DFT results

A S interstitial in tantalum (Ta) [P42/mnm] (in equilibrium with H2S and H2 at 1 bar each, compound phases excluded) was studied in r2SCAN+rVV10 on rescaled r2SCAN geometries (remark: not checked against measurements; beyond the dilute limit, so only a formal value), where its log10 of the sulfur solubility (atoms per host atom) at 100 °C equals 5.0, its log10 of the sulfur solubility (atoms per host atom) at 400 °C equals 1.3 and its log10 of the sulfur solubility (atoms per host atom) at 800 °C equals -0.3. N2H4* dissociation to NH2NH* and H* on Rh(111) with 1.9 preadsorbed methylcyclopentadienyl groups per nm² (slab area 1.57 × 10⁻¹⁴ cm² per cell) was studied in harmonic transition-state theory on r2SCAN+rVV10//rev-vdW-DF2 (remark: the same calculation in rev-vdW-DF2 missed its lab check on clean surfaces' barriers; the slab's lower magnetic state isn't used), where its base-10 logarithm of the forward reaction rate constant in s⁻¹ at 200 °C equals 6.2, its base-10 logarithm of the forward reaction rate constant in s⁻¹ at 300 °C equals 7.2, its base-10 logarithm of the forward reaction rate constant in s⁻¹ at 400 °C equals 7.9 and its log10 of the reverse rate coefficient in s⁻¹ per surface site at 300 °C, for unit coverages of the reacting species equals 2.7. Within r2SCAN meta-GGA, an In atom (bonded to 6 O; to 5 O without the defect; 3.45 Å from the defect) at an O vacancy with one H 3.8 Å away (charge -1; as H on metal; the missing O was bonded to 3 In; the metals nearest to the vacant site are In at 1.8 Å, In at 1.9 Å, In at 2.2 Å, In at 3.5 Å and In at 3.5 Å) in amorphous In2O3 (remark: not checked against measurements; a learned potential made the glass; it may ionize in a larger cell; metals trap two of the electrons, and in HSE06 such forms are almost never as stable as charge +1; without the cell's charged background, about 0.2 eV higher per unit of positive charge; with the core hole its sign may differ) is found to have an initial-state ΔBE(In 1s) vs. the In mean in the defect-free film of -0.10 eV and an initial-state contribution to the In 1s binding energy shift, referenced to the same atom with no defect present of -0.11 eV. Within ωB97M-V//ωB97X-D3(BJ), the reaction ScBr3(g) + Si2Cl6(g) → Sc(SiCl3)Br2(g) + SiBrCl3(g) is found to have an Eckart tunneling correction factor for the highest transition state at 100 °C of 1, an Eckart tunneling correction factor for the highest transition state at 200 °C of 1, an Eckart tunneling correction factor for the highest transition state at 300 °C of 1 and an Eckart tunneling correction factor for the highest transition state at 400 °C of 1. BAs (F-43m) with Te on 1.56% of the As sites (5.7×10²⁰ cm⁻³) (periodic array of neutral dopants, at the undoped r2SCAN lattice, no spin-orbit coupling) was studied in HSE06 on r2SCAN geometries (remark: this method missed its lab check), where its Fermi energy referenced to the VBM equals 1.976 eV, its electron Drude effective mass equals 0.326 m_e and its unscreened free-carrier plasma energy equals 1.55 eV. Within harmonic transition-state theory on r2SCAN+rVV10//rev-vdW-DF2, the bond-breaking step HCOOH* → COOH* + H* on chlorine-precovered molybdenum (321), 7.2 Cl nm⁻² (slab area 1.11 × 10⁻¹⁴ cm² per cell) (remark: the same calculation in rev-vdW-DF2 missed its lab check on clean surfaces' barriers; the barrier may be too high, as the path starts above the reactants' lowest state) is found to have a log10 of the reverse rate coefficient in s⁻¹ per surface site at 300 °C, for unit coverages of the reacting species of 1.5. Within rev-vdW-DF2, the reaction OH* → H* + O* on Si-terminated Mo3Si(110) precovered with 17.7 O per nm² (slab area 1.35 × 10⁻¹⁴ cm² per cell) (remark: this method missed its lab check on clean surfaces' barriers; the layer has a lower arrangement that the search missed; the barrier may be too high, as the path starts above the reactants' lowest state; the surface itself rearranges; counts from the reactant's rearranged layer; the top may be too high, as its layer is in a higher form than the reactant's; may include a further rebuilding of the surface) is found to have a change in transition-state energy from the clean surface, with both energies relative to the gas of 0.02 eV. iridium interstitial in amorphous MgAl2O4 (Fermi level at the middle of the band gap) was studied in r2SCAN+rVV10 on r2SCAN geometries (remark: not checked against measurements; a learned potential made the glass), where its thermodynamically stable charge state equals 1 e. Within HSE06 ΔSCF on r2SCAN+rVV10 geometries, an N atom (bonded to 2 C and Hf, and to Si of the surface) of intact adsorbed Hf(NEt2)4 on amorphous SiO2 with 4.1 F atoms/nm² (surface coverage 0.69 nm⁻²) (remark: not checked against measurements; one small patch, and a learned potential made the glass; the surface is metastable, as it has a lower form) is found to have a core-level shift of N 1s, referenced to N bonded to 2 C and Hf in isolated gas-phase Hf(NEt2)4 of 2.25 eV. Within RPBE//rev-vdW-DF2, NH2 adsorbed on Ir(111) precovered with 1.9 (Cp) per nm² (1.61 nm² cell) (remark: the same calculation in rev-vdW-DF2 missed its lab check on clean surfaces; the layer rearranges into a lower form than its reference; the clean surface's cell may differ in width) is found to have an adsorption energy difference from the bare surface (positive if weaker) of 0.32 eV. Ga on Be's site in wurtzite BeO [P63mc] (charge -1) was studied in DFT (PBEsol), where its d(Ga–O) for the 3 closest O atoms equals 1.99 Å, its Ga–O bond-stretching stiffness for each of the 3 O atoms closest to Ga equals 7.6 eV/Å², its interatomic distance r(Ga–O) to the 4th closest O atom equals 2.31 Å and its Ga–O stretching force constant for the 4th nearest O atom equals 2.8 eV/Å². The ligand transfer O* + PCl3 → O-PCl2* + Cl*, which hands Cl to a top Al atom (originally bonded to 3 O) on adsorbate-free α-Al2O3(0001) (periodic surface cell, 1.37 nm² in area) was studied in ωB97M-V//r2SCAN+rVV10 (remark: not checked against measurements), where its ΔE (separated reactants → product, best site) equals -1.97 eV. A K atom occupying a Nb lattice site in B-niobium pentoxide was studied in DD-RSH-CAM, where its closest potassium–oxygen distance, charge state -4 equals 2.34 Å and its off-centre displacement of the K atom at charge -4 equals 0.38 Å. Within ωB97M-V/SMD//B3LYP-D4, aqueous acid attack by H3O⁺ on cluster-modeled SiO2 (Si(OH)F2-OSiH3) with hydrolytic Si-O bond rupture (no explicit water beyond the model, etchant concentration 1 mol·L⁻¹, associative mechanism) (remark: this method missed its lab check; with so few waters the barrier may be far off) is found to have a gas-phase electronic energy term in the Gibbs free energy barrier ΔG‡ at 25 °C of -85.1 kJ mol⁻¹, a continuum solvation component of the Gibbs free energy barrier at 25 °C of 136.4 kJ mol⁻¹, a contribution of the zero-point energy change to the free energy of activation at 25 °C of 5.1 kJ mol⁻¹, a thermal enthalpy contribution to ΔG‡ at 25 °C of -2.7 kJ mol⁻¹ and an entropic barrier −TΔS‡ at 25 °C of 40.9 kJ mol⁻¹. An As atom occupying a N lattice site adjacent to a Cd atom occupying a Ga lattice site in wurtzite gallium nitride [P63mc] (q = 0, S = 1/2, approximate Cs symmetry) was studied in r2SCAN on HSE06 geometries, where its net spin magnetization summed over all As sites equals 0.45 electrons, its net spin magnetization summed over all Cd sites equals 0.10 electrons, its net spin magnetization summed over all Ga sites equals 0.04 electrons and its net spin magnetization summed over all N sites equals 0.41 electrons. One Xe atom in amorphous GeSe2 was studied in PBE0-D3(BJ) on r2SCAN+rVV10 geometries (remark: not checked against measurements; a learned potential made the glass; in some cells counted from a lower form of the glass), where its solution energy E_sol at the lowest-energy site (gas-phase reference, negative = bound, median over 5 simulation cells) equals -0.28 eV. single Sr atom on S-deficient freestanding monolayer 1T-TiS2, with a closest pair of S atoms removed from the top and bottom surfaces was studied in RPBE on r2SCAN+rVV10 geometries (remark: not checked against measurements; the empty opening is metastable), where its ΔE‡ for passage through the sheet, relative to the landing site equals 1.93 eV. Within HSE06 hybrid DFT, interstitial H near the Al2O3/GaAs(001) interface, the GaAs being As-terminated (3.5 Å into the amorphous Al2O3 from interface 2, the lower As-terminated (001) face of GaAs against Al2O3, bonded to 1 O at charge +1, bonded to 1 Al at charge -1, Fermi level at the VBM of GaAs, against H2 molecules) (remark: one site in one model; not checked against measurements) is found to have a defect formation energy E_f for q = +1 of 0.75 eV. Within LC-ωPBE-D3(BJ)/SMD//B3LYP-D4, the process S(O)2(OH)(OOH) + SiH(SiH3)(OSiH3)2 → H2SO4 + SiH(OSiH3)3 in the aqueous phase (1 mol dm⁻³ in pure water, undissociated forms, no explicit solvent) (remark: checked against only a few measurements) is found to have a reaction free energy at 25 °C of -566.0 kJ mol⁻¹. An O atom (bonded to 3 In and 2 Zn at 2.18 to 2.34 Å) in amorphous In-Ga-Zn oxide (In:Ga:Zn = 4:1:1) (defect-free, quenched sample 6) was studied in r2SCAN with semicore states (remark: such values missed their lab check; a learned potential made the glass; the sign means little, as η is near 1), where its ¹⁷O C_Q equals -2.26 MHz. Within r2SCAN meta-GGA, a Ga atom (bonded to 4 O; 3.89 Å from the defect) at an O vacancy (charge 0; the missing O was bonded to 4 Zn; nearest metals Zn at 1.7 Å, Zn at 1.8 Å, Zn at 2.0 Å, Zn at 3.1 Å and Zn at 3.3 Å) in amorphous oxide of Ga and Zn in the atomic ratio 1:2 (remark: such values missed their lab check; a learned potential made the glass) is found to have a C_Q(⁷¹Ga) of 19.9 MHz and a quadrupolar asymmetry of 0.46. Within HSE06-D3(BJ)//r2SCAN+rVV10, the reaction PH2C(CH3)3(g) → PHC(CH3)3* + H* (dissociative adsorption; PHC(CH3)3 goes to the As atom and H to the Ga atom) at two top atoms that face each other across a trough (bare Ga and bare As) on GaAs(110) surface without adsorbates (slab model with a 1.35 nm² lateral cell) (remark: not checked against measurements) is found to have an adsorption energy prior to reaction, negative for binding of -1.42 eV and a reaction energy ΔE, separated reactants → product of -0.44 eV. Within HSE06 hybrid DFT, an Al antisite on the N site in wurtzite aluminum nitride (total magnetic moment 1 μB for q = +3 and 0 μB for q = +2, metastable configuration at q = +2) (remark: one charge is never the lowest (negative U); such energies were too low in their lab check) is found to have a vertical PL energy, conduction band electron captured by the defect at q = +3 of 2.26 eV, an optical ionization energy (vertical) for electron detrapping from charge +2 of 3.93 eV, a vertical luminescence energy for valence-band hole capture, initial defect charge +2 of 1.66 eV and a vertical optical transition energy for hole ionization at q = +3 of 3.34 eV. an isolated HfO2(101) slab of 6 cation layers cleaved from the bulk polar orthorhombic Pmn21 phase (a × b × c = 3.4 × 5.1 × 3.8 Å for indexing, each face covered with 1 H2O per 26 Å² surface cell, faces identified by the polarization of the as-cut slab) was studied in r2SCAN on r2SCAN+rVV10 geometries (remark: not checked against measurements), where its bulk energy of the parent phase with respect to monoclinic P21/c bulk equals 125.0 meV per cation.